Calculated properties

HfTa2Te6 [C2/m] / rVV10 / average volume per atom: 29.0 A^3/atom
TiIr₂RhAl₄ [R3̄m] / PET-OMat-S (machine-learned potential) (remark: not the ground state; without LO-TO splitting) / maximum zone-center phonon frequency (no LO-TO splitting): 357 cm-1
Ta₂Nb₃C₂N₃ [P3m1], Se dopant on a C site (next to 6 Ta), 1 out of 8 / PBEsol / density of states within about 0.4 eV of the Fermi energy: 0.396 states/eV per atom
Ta₅Mo₄Co, (110) slab, ~9 Å thick, outermost Co replaced by Pt / r²SCAN / density of states within about 0.2 eV of the Fermi energy: 0.658 states/eV per atom
Y₂C [Fd3̄m], (001) facet, 5.1 Å slab / MACE-MPA-0 (machine-learned potential) / surface formation energy: 0.90 J/m2
CaRuO₄ [I4₁/amd], Os dopant on a Ru site, 1 out of 8 / LDA / computed E_LUMO − E_HOMO: 0.188 eV
FeIn₂S₄ [I4̄2m], (101) facet, 14.8 Å slab / PBEsol / average nearest-neighbor distance: 2.302 Å / height difference between the highest and lowest nuclei in the film: 13.68 Å / shortest nearest-neighbor distance: 2.194 Å
Cr3Si [Pm-3n], Ag substituting for Cr, 1 in 24 / r²SCAN / lattice parameter along the a axis: 4.510 Å / average nearest-neighbor distance at the 14-coordinate dopant site: 2.675 Å / relative variation of the volume per atom: 2.000 %
Ga4AlN3P2 [C2], (100) surface, 15.4 Å film / PBEsol+D3 / CBM depth below vacuum: 4.81 eV
AuAg4Zn4 [I4/mmm], (110) surface, 18.6 Å film / SevenNet-0 (machine-learned potential) / surface formation energy: 0.81 J/m2
Mg₄Sc₅Au [P4/mmm], neutral Au monovacancy, 40-atom simulation cell / HSE06 / density of states within about 0.4 eV of the Fermi energy: 0.702 states/eV per atom
BaNi₄O₈ [R3̄m], Sn dopant on a Ni site (site 1 of 2), 1 out of 8 / PBEsol (remark: doubtful) / energy of substitution: -1.97 eV